[DFT (r2SCAN)] Li3PrSb2 (P-3m1), (01-11) surface, ending in half a plane of Li over Li and Sb: specific surface energy = 0.54 J/m²
[DFT (r2SCAN)] SrCo2Ge2 (I4/mmm), (103) surface, ending in Co over Ge: specific surface energy = 1.01 J/m²
[r²SCAN+rVV10] In2SiS3(010) slab (P-1, No. 2), In-terminated, with InS2 beneath: specific surface energy = 0.20 J/m²
[r²SCAN+rVV10] C2H6O6P2Pu (P21/c), (100) surface, ending in H over 2 H: specific surface energy = 0.11 J/m²
[DFT (r2SCAN)] Co5Si (cobalt silicide) (Pmmn, No. 59), (130) surface plane, Co5Si-terminated, with Co5Si beneath: specific surface energy = 2.00 J/m²
[DFT (r2SCAN)] SrSnP2O8(311) slab (C2/c, No. 15), terminated by a half-occupied layer of O, with a half-occupied layer of O and O beneath: specific surface energy = 0.79 J/m²
[DFT (r2SCAN)] SnSrTeO6(0001) slab (P312, No. 149), terminated by a half-occupied layer of Sr, with 3 O beneath: specific surface energy = 0.90 J/m²
[DFT (r2SCAN)] Ce3B2N4(001) slab (Immm, No. 71), Ce-terminated, with 2 N beneath: specific surface energy = 1.50 J/m²
[DFT (r2SCAN)] Nb-Au compound Nb3Au2 (I4/mmm, No. 139), (101) surface plane, terminated by a half-occupied layer of Nb, with Au, Nb and Nb beneath: specific surface energy = 2.20 J/m²
[DFT (r2SCAN)] Mg-Rh-Pd compound Mg8Rh2Pd (C2/m, No. 12), (010) surface plane, Mg8Rh2Pd-terminated, with Mg8Rh2Pd beneath: specific surface energy = 1.04 J/m²
[DFT (r2SCAN)] BaMgF4 (Cmcm), (100) surface, ending in BaMgF4 over BaMgF4: specific surface energy = 0.58 J/m²
[DFT (r2SCAN)] NbO2 (C2/m), (100) surface, ending in O over Nb: specific surface energy = 1.05 J/m²